First-principles data

With r2SCAN+rVV10, we obtain for Ge1 Pb1 Te2 [Pm] a net spin moment of 0.00 μ_B/atom.
With r2SCAN+rVV10, we obtain for As1 In1 Se1 [Pnma] a net spin moment of 0.00 μ_B/atom.
With HSEsol, we obtain for Lu2 Mo1 O6 [C2/c] a net spin moment of 0.00 μ_B/atom.
Calculations on Rb2Ce3O6 [C2/m] with r2SCAN (remark: the magnetic order is undecided) yield a net spin moment of 0.18 μ_B/atom.
Calculations on Cr3 In1 Mn2 Se8 [R3̄m] with r2SCAN yield a net spin moment of 1.36 μ_B/atom.
With r2SCAN, we obtain for Co1 Ge1 Nb4 [P4/mcc] a net spin moment of 0.00 μ_B/atom.
Calculations on NaAlPH [P3m1] with r2SCAN+rVV10 yield a net spin moment of 0.00 μ_B/atom.
With r2SCAN+rVV10, we obtain for Sb2 Se5 Sn2 [P3̄m1] a net spin moment of 0.00 μ_B/atom.
With PBEsol, we obtain for Au3 In4 La1 [P4/mmm] a net spin moment of 0.00 μ_B/atom.
Calculations on Cu4 Sn2 Sr1 [I4/mcm] with r2SCAN yield a net spin moment of 0.00 μ_B/atom.
With r2SCAN, we obtain for O5 Pb3 Ti1 [P2₁] a net spin moment of 0.00 μ_B/atom.
Calculations on Cu3 Sb1 Te4 [C2/m] with r2SCAN+rVV10 yield a net spin moment of 0.00 μ_B/atom.
With r2SCAN, we obtain for Cu2 Ga4 Li1 [P4/mmm] a net spin moment of 0.00 μ_B/atom.
Calculations on CuHg2AlTe4 [Pmn21] with HSE06 yield a net spin moment of 0.00 μ_B/atom.
With r2SCAN+D4, we obtain for Ge2 Se3 [R3̄m] a net spin moment of 0.00 μ_B/atom.
Calculations on Fe5 Ge1 [P3̄m1] with r2SCAN yield a net spin moment of 2.15 μ_B/atom.